Calculated properties

crystal; case; theory; remark; maximum opening diameter after the weakest-bound molecule is lost [Å]; covered area fraction (van der Waals spheres); D_max of the openings in the layer [Å]; mean z_top of the molecules above the surface [Å]
clean TiN(100); full inhibitor layer of phenol (bound by phenol → C6H5O* + ½ H2), 1.78 nm² cell, 5.6 molecules per nm²; r2SCAN+rVV10; its electronic state is in doubt; 1.2; 1; 0.0; 6.7